Simulation summary

Crystal, Symmetry, Case, experiment, Functional, Remark, Total magnetic moment per atom [μ_B/atom]
rhombohedral Ni₃SeO₆, R3, +1% biaxial strain in the (10-10) plane, -, HSE06, not the ground state, 0.6
orthorhombic PbRuO₃Se, Amm2, on the lattice of PbRuO3S, -, PBE, -, 0.2
orthorhombic Co₃Pd, Imm2, -, -, LDA, -, 1.4
PbMnTi2O6, P4/mmm, -, -, r2SCAN, -, 0.5
cubic perovskite KNiF3, Pm-3m, -3% biaxial strain in the (001) plane, -, vdW-DF-cx, -, 0.0
hexagonal CrFeAs, P6̄2m, -, -, AM05, not the ground state, 0.7
hexagonal MnB₂ (manganese diboride), P6/mmm, -, "saturation moment per atom = 0.19 μB (per Mn atom, corrected for Mn3B4 impurity)", WC, not the ground state, 0.6
cubic La₂RuScO₆, Fm3̄m, -, -, LDA, -, 0.0
trigonal MnNbP₂, P3̄m1, at 4.5 GPa, -, LDA+SOC, -, 0.4
Eu2Fe15Al2C3, R-3m, -, -, PBE+U, -, 0.7
MnZnO3, R32, +3% biaxial strain in the (0001) plane, -, LDA, -, 0.0
tetragonal Pb₂RuTiO₆, I4/m, -, -, SCAN, -, 0.2